Within r²SCAN+rVV10, the reaction Si-O + HCl → Si-Cl + H-O of one molecule with one Si-O bond in SiO₂ glass of ordinary density modelled by the bond-switching method (attack on the Si of an SiO4 unit at one 1.64 Å bond chosen for a low saddle point, leaving O shared by 2 Si with a bridging angle of 113°) (remark: the glass is a bond-switching model) is found to have a zero-point correction to the energy of the molecule beside the bond before it reacts (relative to the free gas and the empty glass) of 0.06 eV and a zero-point correction to the reaction energy (from the free gas and the empty glass) of 0.13 eV.